First-principles data

We ran DFT-HSE06 on the (11-20) surface of AuSnBi (P3m1) (8.4 Å film) and found that its D(E) averaged from about 0.2 eV below to about 0.2 eV above E$_{F}$ is 0.445 states/eV per atom. We ran optB88-vdW on Mg2Y3In (P-3m1) and found that its D(E) averaged from about 0.4 eV below to about 0.4 eV above E$_{F}$ is 0.877 states/eV per atom. We ran DFT-r2SCAN on a (110)-oriented surface of YPdAuIn (No. 216) (d$_{slab}$ = 4.8 Å) (remark: doubtful) and found that its D(E) averaged from about 0.2 eV below to about 0.2 eV above E$_{F}$ is 0.580 states/eV per atom. When the (001) surface of Li2O (P42/mnm) (13.8 Å film) is calculated with DFT-HSE06, the computed E$_{g}$ is 4.48 eV. In experiments on bulk Li2O (Fm-3m), the band gap is 8.0 eV (single crystal). When the (101) surface of Zr4CoPd (P4/mcc) (8.3 Å film) is calculated with PET-OMat-S (machine-learned potential), the surface energy σ is 1.57 J/m2. When substitutional Pb on the Sc site in Sc$_{2}$C$_{3}$N$_{6}$ (No. 167) (1 in every 8 substituted) is calculated with DFT-PBEsol, the M$_{tot}$ per cell is 0.998 μ_B and the highest spin moment of any atom is 0.140 μ_B. We ran DFT-HSE06 on a neutral missing P atom in Zr$_{4}$GaPN$_{2}$ (No. 187) (periodic cell with 32 atoms) and found that its D(E) averaged from about 0.4 eV below to about 0.4 eV above E$_{F}$ is 0.287 states/eV per atom. We ran DFT-HSE06 on a (100)-oriented surface of In$_{4}$AlP$_{3}$Sb$_{2}$ (No. 119) (d$_{slab}$ = 6.4 Å) and found that its computed smallest direct gap is 1.211 eV. We ran OFR2 on ordered AlAs$_{0.4}$Sb$_{0.6}$ (No. 8) and found that its computed E$_{g}$ is 1.24 eV. We ran DFT-r2SCAN on a neutral Ni-on-Si antisite in Mg2Ni3Si (R-3m) (24-atom cell) and found that its mean radial shift ⟨Δr⟩ of the defect's first neighbours (negative if inward) is 0.051 angstrom and its greatest distance moved by any host atom is 0.082 angstrom. When a (11-20)-oriented surface of ordered Ba$_{0.5}$Ca$_{0.5}$As (No. 187) (d$_{slab}$ = 9.4 Å) is calculated with DFT (LDA) (remark: doubtful: it includes the strain energy of another functional's geometry), the surface energy σ is 0.81 J/m2. When a neutral missing Sb atom in Ag$_{6}$SnSb (No. 123) (relative to the pure elements, supercell of 32 atoms) is calculated with DFT-PBEsol, the formation energy E$_{f}$ is 1.14 eV. We ran DFT-HSE06 on the (001) surface of MgS2 (Pa-3) (9.1 Å film) and found that its computed smallest direct gap is 3.719 eV. When a two-dimensional crystal of LiZnCl$_{3}$ (No. 12) (1-layer-thick film) is calculated with rVV10, the ΔE$_{f}$ is -1.55 eV per atom. We ran DFT-PBEsol on Sr$_{2}$In$_{3}$ (No. 43) and found that its D(E) averaged from about 0.2 eV below to about 0.2 eV above E$_{F}$ is 0.559 states/eV per atom, its polycrystalline shear modulus in the Voigt-Reuss-Hill approximation is 21.21 GPa, its modulus of elasticity (Hill average) is 53.03 GPa, its isotropic Poisson ratio (VRH) is 0.250, its longitudinal sound speed in the polycrystalline material is 3.371 km s⁻¹ and its isotropic aggregate V$_{S}$ is 1.946 km s⁻¹. We ran DFT-r2SCAN on Si15Cl (Cm) (far pair) and found that its computed largest eigenvalue gap in the neighborhood of the Fermi level is 0.259 eV and its computed ε(lowest unoccupied) − ε(highest occupied) is 0.259 eV.